{"compound": "Co at the [1-210](10-13) STGB in hcp Ru (tilt axis [1-210], boundary plane (10-13))", "system": "one solute per 0.67 nm² of boundary area", "method": "DFT-r2SCAN", "remark": "this method missed its lab check", "minimum segregation energy over all sites, relative to a substitutional site in bulk Ru (negative if bound) [eV]": -0.36}